1. Ga-Zn-O in the amorphous phase (Ga:Zn at. ratio 1:1), Zn atom (bonded to 4 O; 3.62 Å from the defect) at an O vacancy (charge 0; the missing O was bonded to 2 Ga and 2 Zn; nearest metals Ga at 1.2 Å, Ga at 1.6 Å, Zn at 2.4 Å, Zn at 2.4 Å and Zn at 3.4 Å): r2SCAN (remark: not checked against measurements; a learned potential made the glass; with the core hole its sign may differ) Zn 1s XPS binding energy shift (initial-state approximation) referenced to the mean of all Zn sites in the defect-free film -0.40 eV, change in the atom's initial-state Zn 1s binding energy on introducing the defect -0.29 eV
2. HfO2 on In2O3 (both amorphous), In atom (bonded to 6 O at 2.12 to 2.23 Å; 3.8 Å from the defect's centre; 2.1 Å into the amorphous In2O3 from the interface) at an In vacancy with added 3 H (charge 0; 3.4 Å into the amorphous In2O3 from the interface) in a stack: HSE06 (remark: one small model of the interface; includes a wider rearrangement of the stack) q_IAO(In) in the ground state 1.20 e
3. bare (110)-oriented tungsten surface, C atom (in C2H5; bonded to 3 H and C, and to W of the surface; one of 2 alike) of the adsorbed product of the step ZnEt* → Zn* + Et* (earlier: ZnEt2 dissociates at its bond to Et), coverage 0.88 × 10¹⁴ cm⁻²: r²SCAN on r²SCAN+rVV10 geometries (remark: the product may have lower forms) Bader charge on C in the ground state -0.02 e, atoms-in-molecules (AIM) charge on C with the core vacancy present and its charge counted -1.11 e, increase in the adsorbate's Bader electron population with the core hole (an overestimate of the charge transfer) 0.61, range (max − min) of C 1s shifts over like atoms in the initial-state approximation 0.17 eV
4. Ru(0001) with no preadsorbed species, band of the umbrella of CH3 bonded to N (mixed with the antisymmetric deformation of CH3 bonded to Si; 2 modes per cell) at the reacting site after the step SiMe3* → SiMe2* + Me* (earlier: SiMe3(NMe2) dissociates at its bond to NMe2), supercell cross-section 1.0 nm²: r²SCAN+rVV10 (remark: such values missed their lab check in r2SCAN+rVV10; the product may have lower forms) lowest harmonic normal-mode frequency within the band 1424 cm^-1, harmonic frequency ω of the band's highest-frequency mode 1446 cm^-1
5. the reaction Co(tmeda)Cl2* → Co(CH3N(CH3)CH2CHN(CH3)CH3)Cl2* + H* on Si-terminated CoSi2(111) precovered with 6.1 Co per nm², 1.49 nm² cell, tmeda: tetramethylethylenediamine: rev-vdW-DF2 (remark: this method missed its lab check on clean surfaces' barriers; the barrier may be too high, as the path starts above the reactants' lowest state; the clean surface was searched harder than the layer; the clean surface's value is doubtful) change in apparent activation energy relative to the clean surface, both measured from the gas phase 0.25 eV
6. hydroxylated monoclinic HfO2(-111), with 2.3 terminal OH and 2.3 bridging OH per nm², C atom (in C12H30N4W; bonded to 3 H and N; C-N 1.47 Å; one of 3 alike) of reacted W(NtBu)2(NMe2)2 (turned into C12H31N4OW (with OH from the slab, on Hf and O)), coverage 0.57 per nm²: r²SCAN ΔSCF on r²SCAN+rVV10 geometries (remark: its lab check passed, but had no case like this; other products may be lower) EB(C 1s) (adsorbate-free surface E_vac = 0, calibrated to one experimental line) 290.16 eV
7. titanium (Ti) [P63/mmc, no. 194], interstitial iron (Fe_i) diffusion: r2SCAN m_Fe at the TS 0 Bohr magnetons, relaxation volume at the saddle point 12.7 Å^3, minimum Fe-Ti distance at the transition state 2.26 Å
8. near-interfacial O_i defect in an a-Al2O3/a-InGa3Zn2O8 stack, 4.4 Å deep in a-InGa3Zn2O8 from interface 1, 1 In + 2 O bonded in charge state +2, 1 Ga + 1 In + 1 Zn bonded in charge state -2: HSE06 (remark: one site in one model) net spin magnetic moment in charge state 0 0.00 Bohr magnetons, nearest-neighbor distance of the O atom, to O, charge state 0 1.481 Å, atomic charge of O in the intrinsic atomic orbital basis, charge state 0 -0.54 e
9. B1 magnesia, Ga_Mg–N_O complex, charge -1, spin 1/2, about C4v symmetry, nucleus: Mg with 6 O at 2.02 to 2.11 Å, 4.24 Å from the atom with the most spin, mean of 4 alike: PBEsol on HSE06 geometries (remark: this charge is never the stable one) ²⁵Mg NQCC -3.45 MHz, local spin population from Voronoi analysis 0.009 electrons
10. beta-gallium(III) oxide, Be_Ga–Si_Ga complex, charge +1, spin 1/2, on the Ga site with 4 O at a mean 1.84 Å and the Ga site with 4 O at a mean 1.84 Å, about Cs symmetry, nucleus: Ga with 6 O at 1.92 to 2.08 Å, 4.2 Å from the atom with the most spin, mean of 2 alike: PBEsol on HSE06 geometries CQ(⁶⁹Ga) 20.2 MHz, local spin population from Voronoi analysis 0.000 electrons
11. protolysis reaction ReCl5(g) + CH3CH(CH3)OH(g) → Re(CH3CH(CH3)O)Cl4(g) + HCl(g): ωB97M-V//ωB97X-D3(BJ) quantum tunnelling correction factor at 100 °C from the Eckart model for the highest transition state 1, quantum tunnelling correction factor at 200 °C from the Eckart model for the highest transition state 1, quantum tunnelling correction factor at 300 °C from the Eckart model for the highest transition state 1, quantum tunnelling correction factor at 400 °C from the Eckart model for the highest transition state 1
12. m-zirconium dioxide, Ga_Zr–N_O complex, net charge +1, electron spin 1/2, host O site with 3 bonds to Zr averaging 2.09 Å, symmetry close to C1: HSE06 (remark: this charge is never the stable one) sum of Ga atomic spin populations 0.00 electrons, sum of N atomic spin populations 0.79 electrons, sum of O atomic spin populations 0.22 electrons, sum of Zr atomic spin populations 0.00 electrons